DFT results

| compound | case | functional | remark | thermochemical reaction threshold ΔE(0 K) [eV] |
|---|---|---|---|---|
| gas-phase EI fragmentation SiCl2BrI + e⁻ → [SiClBrI]⁺ + Cl + 2e⁻ | - | r²SCAN-D4//ωB97X-D3(BJ) | not checked against measurements | 11.97 |
| gas-phase dissociative electron attachment e⁻ + isoprene → CH2CHC(CH2)2⁻ + H | parent molecule: 2-methyl-1,3-butadiene | B2GP-PLYP-D3(BJ)//ωB97X-D3(BJ) | not checked against measurements | 3.12 |